Within PBE, Sr3PbF8 [Pm-3m, No. 221] is found to have a hole effective mass (harmonic mean over directions) of 2.632 mₑ, a G_Hill of 29.11 GPa, a polycrystalline Young's modulus (Hill) of 76.12 GPa, a C11 of 112.2 GPa and a C12 of 42.72 GPa.
SnSi3O8 [C2/m, No. 12] (+1% biaxial strain in the (100) plane, other dimensions held) was studied in GLLB-SC, where its CBM effective mass equals 0.41 mₑ.